Simulation summary

According to hybrid DFT (HSE06), Ir on Hf's site in monoclinic HfO2 (space group P21/c) (net spin 1 μB at charge -4 and 0 μB at charge -5, in a metastable form at charge -4) (remark: it has rearranged away from the named sites; one charge is never the lowest (negative U); such values missed their lab check) has a relaxation energy (charge -4, from the geometry of charge -5) of 1.13 eV, a Huang Rhys factor (charge -4, from the geometry of charge -5) of 40, an effective phonon energy (charge -4, along the -4/-5 configuration coordinate) of 23 meV, a relaxation energy (charge -5, from the geometry of charge -4) of 1.09 eV, a Huang Rhys factor (charge -5, from the geometry of charge -4) of 39 and an effective phonon energy (charge -5, along the -4/-5 configuration coordinate) of 23 meV.